Calculated properties

[DFT-r2SCAN] rhombohedral RbSnCl3 (space group R-3, #148): a-axis lattice constant = 8.185 Å, unit-cell parameter c = 19.35 Å
[SOGGA11] LuPtSn (space group P31m), neutral Lu vacancy, 27-atom cell, from the pure elements (remark: doubtful: it includes the strain energy of another functional's geometry): energy of formation = 3.67 eV
[r²SCAN+SOC] monoclinic InAl5As6 (space group C2, #5), point defect Cd_In, 1/4 substitution (remark: doubtful: it includes the strain energy of another functional's geometry): energy of substitution = 1.14 eV
[r²SCAN+D4] monoclinic Cd5B3O9F (space group Cm, #8), neutral point defect v_O (site 1 of 5), 36-atom simulation cell: calculated maximum bandgap in the neighbourhood of the Fermi energy = 2.074 eV, calculated E_LUMO − E_HOMO = 2.074 eV
[DFT (LDA)] RbScTe2 (space group R-3m), (11-20) surface, 4.3 Å film: electron affinity (EA) = 3.27 eV
[optPBE-vdW] orthorhombic LaPTe (space group Pnma, #62) (remark: doubtful: it includes the strain energy of another functional's geometry): formation energy per atom = -1.28 eV per atom
[DFT-HSE06] CaNi5Al7 (space group Imm2), neutral Al vacancy (next to 8 Al, 1 Ca and 5 Ni), 26-atom cell, from the pure elements (remark: doubtful: it includes the strain energy of another functional's geometry): energy of formation = 2.34 eV
[HSEsol] Sc4Ag2ZnAl (space group R-3m), neutral Al-on-Sc antisite (8-fold site), 32-atom cell: N(E) within ~0.4 eV of EF = 0.514 states/eV per atom
[N12] Mg3Y3IrCuZn (space group P3), neutral C interstitial, 27-atom cell: N(E) within ~0.4 eV of EF = 0.708 states/eV per atom
[MS0] rhombohedral Na2CdSnCl6 (space group R3, #146), neutral point defect Sn_Na (site 2 of 2), 30-atom simulation cell (remark: doubtful: the cell may not be fully relaxed): largest local spin magnetic moment μ_spin = 0.283 Bohr magnetons
[rVV10] monoclinic UB2O6 (space group C2/c, #15) (remark: doubtful: differences from other cells or methods may come from unequal k-meshes, smearings or other settings): reciprocal of the direction-averaged inverse hole effective mass = 5.444 m0
[rVV10] rhombohedral ordered In0.25Ga0.75Se0.75S0.25 (space group R3m, #160), point defect Al_Ga (next to 1 Ga and 3 S), 1/12 substitution: energy of substitution = -0.61 eV
[optB88-vdW] tetragonal ordered CaPd2Sn0.5Ge1.5 (space group P-4m2, #115), point defect As_Ge (4-fold site), 1/12 substitution (remark: doubtful: it includes the strain energy of another functional's geometry): energy of substitution = -0.07 eV
[DFT-HSE06] Ga4BP4Sb, film, in (11-20) orientation,, ~8 Å thick, indexed on the ordered crystal's axes (remark: doubtful: this k-mesh is coarse for a metal): electron affinity (EA) = 4.16 eV
[DFT-PBEsol] AuInBi (space group P63mc): N(E) within ~0.2 eV of EF = 0.461 states/eV per atom
[DFT-PBEsol] Ag2HgGeS3Te (space group Cm), P substituting for Te, 1 in 4 (remark: doubtful): net magnetic moment of the simulation cell (spin only) = 0.142 Bohr magnetons, largest local spin magnetic moment μ_spin = 0.024 Bohr magnetons
[DFT-HSE06] orthorhombic ordered GaP0.25As0.25Sb0.5 (space group Pmm2, #25), neutral point defect Ga_P, 32-atom simulation cell (remark: doubtful): net magnetic moment of the simulation cell (spin only) = 0.000 Bohr magnetons
[HISS] monoclinic Ru2RhCo3Al6 (space group Pm, #6), neutral point defect Al_Ru (site 1 of 2), 36-atom simulation cell: N(E) within ~0.4 eV of EF = 0.137 states/eV per atom
[DFT-PBEsol] monoclinic Li2RaGeTeSe3 (space group Cm, #8): formation energy per atom = -1.04 eV per atom
[DFT-HSE06] tetragonal CaNi4Sb2(001) surface (space group P42/mnm, #136), 9.8 Å thin film: calculated bandgap energy = 0.00 eV
[DFT-r2SCAN] MgAg11Bi4Se16 (space group I-4m2): N(E) within ~0.4 eV of EF = 0.528 states/eV per atom
[DFT-PBEsol] monoclinic Ti2CoCu3Al2 (space group Pm, #6): B0 = 144 GPa
[DFT-r2SCAN] NbWTi2O8 (space group Cmm2), neutral Ti vacancy (site 2 of 2), 24-atom cell: N(E) within ~0.4 eV of EF = 0.373 states/eV per atom
[DFT-PBEsol] Fe2GaSi (space group P4/mmm), Al substituting for Fe, 1 in 16 (remark: doubtful): net magnetic moment of the simulation cell (spin only) = 0.000 Bohr magnetons